Computed values

HSE06+D3(BJ) gives C$_3$H$_6$Cl$_6$Si$_3$ in P$\bar{1}$ (under an applied pressure of 1 GPa) (remark: doubtful: the cell isn't fully relaxed) a lowest optical phonon at the zone centre (negative if imaginary) of 47.84 cm⁻¹.

PET-MAD-S 1.6 (machine-learned potential) predicts that InAuMg$_2$S$_4$ in I$\bar{4}$2m has a lowest optical phonon at the zone centre (negative if imaginary) of -42.25 cm⁻¹.

MACE-MPA-0 (machine-learned potential) gives PbNi$_3$CoGe in P3m1 a lowest optical phonon at the zone centre (negative if imaginary) of 76.39 cm⁻¹.

PBEsol gives PtCo in Pnma a lowest optical phonon at the zone centre (negative if imaginary) of 96.38 cm⁻¹.

r2SCAN predicts that SnNiFe$_2$ in P4/mmm has a lowest optical phonon at the zone centre (negative if imaginary) of 130.4 cm⁻¹.

MACE-MPA-0 (machine-learned potential) predicts that SnHg$_2$Cu$_4$GeO$_8$ in Amm2 has a lowest optical phonon at the zone centre (negative if imaginary) of -56.37 cm⁻¹.

SevenNet-l3i5 (machine-learned potential) gives PbLiTeF in P4/nmm a lowest optical phonon at the zone centre (negative if imaginary) of -30.04 cm⁻¹.

rVV10 predicts that C23H11F5O2S2 in P-1 (at 2 GPa) has a lowest optical phonon at the zone centre (negative if imaginary) of 44.68 cm⁻¹.

SevenNet-0 (machine-learned potential) gives ZnCuV$_2$ in Ama2 a lowest optical phonon at the zone centre (negative if imaginary) of 83.61 cm⁻¹.

BEEF-vdW gives RaPtCl6 in R-3m a lowest optical phonon at the zone centre (negative if imaginary) of -34.40 cm⁻¹.

PBEsol predicts that TlCuSe$_2$ in P$\bar{4}$m2 has a lowest optical phonon at the zone centre (negative if imaginary) of 42.42 cm⁻¹.

rVV10 predicts that CdLa2MnO6 in R-3 has a lowest optical phonon at the zone centre (negative if imaginary) of 88.92 cm⁻¹.

EAM (force field) gives Ni3Ag2Cu2 in I4mm a lowest optical phonon at the zone centre (negative if imaginary) of 57.28 cm⁻¹.

PBEsol gives Cr$_2$MoWC$_2$ in Pm a lowest optical phonon at the zone centre (negative if imaginary) of 152.4 cm⁻¹.

PET-OMat-S (machine-learned potential) predicts that Cu$_4$AgCo$_3$ in Cm has a lowest optical phonon at the zone centre (negative if imaginary) of 63.58 cm⁻¹.

PBEsol predicts that MgGaScO$_4$ in R3m has a lowest optical phonon at the zone centre (negative if imaginary) of 119.4 cm⁻¹, a mean electronic relative permittivity of 3.984, a long-wavelength refractive index (mean over directions) of 1.996 and a birefringence (extraordinary less ordinary index) of -0.079.

PBEsol predicts that Ba$_2$PBr in R$\bar{3}$m has a lowest optical phonon at the zone centre (negative if imaginary) of 66.97 cm⁻¹.

PET-OMat-S (machine-learned potential) predicts that Sn$_4$CuAuPd$_2$ in P$\bar{3}$m1 has a lowest optical phonon at the zone centre (negative if imaginary) of 52.24 cm⁻¹.

MACE-MPA-0 (machine-learned potential) predicts that AuRhCo in P4/nmm has a lowest optical phonon at the zone centre (negative if imaginary) of 48.52 cm⁻¹.

PET-OMAD-S (machine-learned potential) predicts that MgHg2Zn3S6 in Cm has a lowest optical phonon at the zone centre (negative if imaginary) of 20.73 cm⁻¹.

HSE06 predicts that NiCaSi$_2$ in R$\bar{3}$m has a lowest optical phonon at the zone centre (negative if imaginary) of 131.2 cm⁻¹.

PET-OMat-S (machine-learned potential) gives NiRu$_2$Co in P4/mmm a lowest optical phonon at the zone centre (negative if imaginary) of 123.5 cm⁻¹.

PBEsol gives NiAu$_5$Sb in P4/mmm a lowest optical phonon at the zone centre (negative if imaginary) of 48.57 cm⁻¹.

MACE-MPA-0 (machine-learned potential) predicts that Cu$_3$SrGe$_4$O$_{12}$ in Im$\bar{3}$ has a lowest optical phonon at the zone centre (negative if imaginary) of 128.5 cm⁻¹.

PET-OMat-S (machine-learned potential) gives Al$_2$PdPtLa in P4/nmm a lowest optical phonon at the zone centre (negative if imaginary) of 57.38 cm⁻¹.

MACE-MPA-0 (machine-learned potential) predicts that Al$_3$BP$_3$Sb in Amm2 has a lowest optical phonon at the zone centre (negative if imaginary) of 84.19 cm⁻¹.

PET-OMAD-S+D3(BJ) (machine-learned potential) gives ZrTeS4 in P2/m a lowest optical phonon at the zone centre (negative if imaginary) of 62.85 cm⁻¹.

PET-OMAD-S (machine-learned potential) predicts that Pb$_3$S$_2$Te in Immm has a lowest optical phonon at the zone centre (negative if imaginary) of -44.82 cm⁻¹.

PET-OMat-S (machine-learned potential) predicts that Cr3Mn in Cmcm has a lowest optical phonon at the zone centre (negative if imaginary) of 129.2 cm⁻¹.

SevenNet-l3i5 (machine-learned potential) predicts that Ga$_2$GeSe$_5$ in Cmcm has a lowest optical phonon at the zone centre (negative if imaginary) of -131.9 cm⁻¹.

LDA gives CO$_2$ in Pbcn (under an applied pressure of 2 GPa) a lowest optical phonon at the zone centre (negative if imaginary) of -55.62 cm⁻¹.

CHGNet 0.3.0 (machine-learned potential) predicts that OsBa$_3$Sb$_2$O$_6$ in P$\bar{3}$m1 has a lowest optical phonon at the zone centre (negative if imaginary) of -67.92 cm⁻¹.